DFT results

Q: What does HSE06 hybrid DFT give for diamond (C)?
A: The calculated bandgap energy is 5.78 eV.
In experiments on it, the band gap is 5.33 eV (diamond, indirect).

Task: estimate the DFT (PBEsol) result for Ta₂Nb₂MoC₅ [R3̄m].
Answer: calculated bandgap energy 0.00 eV

Task: estimate the HSE06@PBE result for an isolated sheet of ordered HfS₁.₅Se₀.₅ (+1.5% in-plane uniaxial strain perpendicular to the shortest lattice vector).
Answer: calculated bandgap energy 1.83 eV

Task: estimate the DFT (PBE) result for TiWGe₂Si₂ [C2].
Answer: calculated bandgap energy 0.00 eV